First-principles data

When Cᵢ in non-crystalline In₄₀O₆₀ (at.%) is calculated with DFT-HSE06 (remark: this method missed its lab check; a learned potential made the glass; only 2 of 5 sites gave a value), the trap level σ over sites (vertical transition +2 → +3, energies from Ev) is 0.09 eV and the trap level σ over sites (vertical transition -2 → -1, energies from Ev) is 0.08 eV.
We ran DFT-HSE06 on F_O in non-crystalline Ga₄₀O₆₀ (at.%) (remark: this method missed its lab check; a learned potential made the glass; only 2 of 6 sites gave a value) and found that its trap level σ over sites (vertical transition 0 → +1, energies from Ev) is 0.49 eV.
We ran DFT-HSE06 on interstitial Ru in amorphous Si3N4 (remark: this method missed its lab check in oxides; a learned potential made the glass; often inside a band) and found that its trap level σ over sites (vertical transition +2 → +3, energies from Ev) is 0.27 eV.
When Cl_O in non-crystalline Hf₁₈.₁₈Si₁₈.₁₈N₁₈.₁₈O₄₅.₄₅ (at.%) is calculated with DFT-HSE06 (remark: this method missed its lab check in oxides; a learned potential made the glass; only 3 of 6 sites gave a value), the trap level σ over sites (vertical transition 0 → +1, energies from Ev) is 0.25 eV and the trap level σ over sites (vertical transition 0 → -1, energies from Ev) is 0.14 eV.